Calculated properties

| crystal | symmetry | method | elastic constant (C16) [GPa] |
|---|---|---|---|
| ordered SnTe0.2Se0.8 | I4 | r²SCAN+rVV10 | -21.5 |